Computed values

We ran DFT (PBEsol) on a (110) slab of V₃Mo₂Rh (P4/mmm) (4.3 Å film) and found that its surface formation energy is 2.78 J m⁻².

When a (11-20) slab of Ru₅RhPt₂ (P3m1) (4.1 Å film) is calculated with r2SCAN meta-GGA, the surface formation energy is 2.91 J m⁻².

We ran DFT (PBEsol) on a (11-20) slab of Ti₄AlSiC₂ (P-6m2) (6.1 Å film) and found that its surface formation energy is 2.66 J m⁻².

We ran r2SCAN meta-GGA on the (110) surface of La3Au2As4 (C2/m) (7.9 Å film) and found that its surface formation energy is 0.81 J m⁻².

When the (11-20) surface of LaGa2Si2 (P-3m1) (12.8 Å film) is calculated with HSE06 hybrid DFT (remark: doubtful: it includes the strain energy of another functional's geometry), the surface formation energy is 0.92 J m⁻².

We ran DFT (PBEsol) on the (100) surface of LiO3 (Imm2) (5.4 Å film) and found that its surface formation energy is 0.18 J m⁻².

When a (11-20) slab of Hf₄C₂SbAs (P-6m2) (6.7 Å film) is calculated with r2SCAN meta-GGA, the surface formation energy is 2.00 J m⁻².

We ran DFT-LDA on a (11-20) slab of Sr₂Zn₂GeSn (P-6m2) (6.7 Å film) (remark: doubtful: it includes the strain energy of another functional's geometry) and found that its surface formation energy is 1.01 J m⁻².

We ran HSE06 hybrid DFT on a (100) slab of Sc₅AsSe₄ (Immm) (3.8 Å film) (remark: doubtful: it includes the strain energy of another functional's geometry) and found that its surface formation energy is 0.89 J m⁻².

We ran DFT-LDA on a (11-20) slab of Cd₃Hg₂STe₄ (R3m) (4.5 Å film) (remark: doubtful: it includes the strain energy of another functional's geometry) and found that its surface formation energy is 0.25 J m⁻².

We ran HSEsol on the (100) surface of Rh8Cu (I4/mmm) (8.0 Å film) (remark: doubtful: it includes the strain energy of another functional's geometry) and found that its surface formation energy is 2.61 J m⁻².

When a (110) slab of Rb₂Te₅ (C2/m) (13.5 Å film) is calculated with HSE06 hybrid DFT, the surface formation energy is 0.10 J m⁻².